Simulation summary

According to r²SCAN, a neutral O vacancy in K2NbRuO6 (space group Fm-3m) (30-atom cell, from the pure elements) has a ΔE_f of 3.31 eV.
At the r²SCAN level, the Zr_i^{0} defect in ZrYP2 (space group R-3m) (28-site supercell, all Δμ = 0 relative to the elemental phases) shows a ΔE_f of 5.23 eV.
At the r²SCAN level, the As_P^{0} defect (site 1 of 6) in ordered In0.875Ga0.125P0.75As0.25 (space group Pm) (32-site supercell, all Δμ = 0 relative to the elemental phases) shows a ΔE_f of 0.05 eV.
At the r2SCAN+D3(BJ)-ATM level, the V_Li^{0} defect in IrLiK3O4 (space group C2/c) (36-site supercell, all Δμ = 0 relative to the elemental phases) shows a ΔE_f of 3.37 eV.
According to r2SCAN+SOC, the Ti_La^{0} defect in Ti2LaBaO5 (space group P4/mmm) (36-site supercell, all Δμ = 0 relative to the elemental phases) (remark: doubtful: it includes the strain energy of another functional's geometry) has a ΔE_f of 3.44 eV.
According to PET-OMAD-S (machine-learned potential), the N_i^{0} defect in Hf4MgN5 (space group I4/m) (30-site supercell, all Δμ = 0 relative to the elemental phases) has a ΔE_f of 3.54 eV.
According to PET-MAD-S 1.6 (machine-learned potential), the V_Mo^{0} defect (site 3 of 4) in Pt3Mo7W2 (space group Pm) (24-site supercell, all Δμ = 0 relative to the elemental phases) has a ΔE_f of 1.80 eV.
According to revTPSS, the V_Se^{0} defect (next to 3 W) in W3TaS4Se4 (space group Pmm2) (24-site supercell, all Δμ = 0 relative to the elemental phases) (remark: doubtful: it includes the strain energy of another functional's geometry) has a ΔE_f of 3.40 eV.
At the PET-MAD-S 1.6 (machine-learned potential) level, the V_K^{0} defect in Cu4Y4K2Se9 (space group C2/m) (38-site supercell, all Δμ = 0 relative to the elemental phases) shows a ΔE_f of 2.85 eV.
At the SCAN level, the Si_Ge^{0} defect (site 2 of 2) in SnSi4C3Ge2 (space group P3m1) (30-site supercell, all Δμ = 0 relative to the elemental phases) (remark: doubtful: it includes the strain energy of another functional's geometry) shows a ΔE_f of -0.33 eV.
At the MACE-MPA-0 (machine-learned potential) level, the Al_Nb^{0} defect in D022 Al3Nb (Nb-rich limit, 36-atom supercell) shows a ΔE_f of 3.30 eV.
At the r²SCAN level, a neutral La-on-Pd antisite in La2PdAs2 (space group P63/mmc) (30-atom cell, from the pure elements) shows a ΔE_f of 2.55 eV.
At the r²SCAN level, the S_Ni^{0} defect (site 1 of 2) in GaNi2S3 (space group Cc) (36-site supercell, all Δμ = 0 relative to the elemental phases) shows a ΔE_f of 1.97 eV.
At the optB88-vdW level, the V_Ga^{0} defect (4-fold site) in Al4Ga2N3As3 (space group P3m1) (36-site supercell, all Δμ = 0 relative to the elemental phases) (remark: doubtful: it includes the strain energy of another functional's geometry) shows a ΔE_f of -0.50 eV.
According to SevenNet-l3i5+D3(BJ) (machine-learned potential), a neutral F vacancy in RbLiSnF6 (space group P312) (27-atom cell, from the pure elements) has a ΔE_f of 4.54 eV.
At the DFT-LDA level, the V_Lu^{0} defect in ScLuB2O6 (space group R-3) (40-site supercell, all Δμ = 0 relative to the elemental phases) (remark: doubtful: it includes the strain energy of another functional's geometry) shows a ΔE_f of 15.08 eV.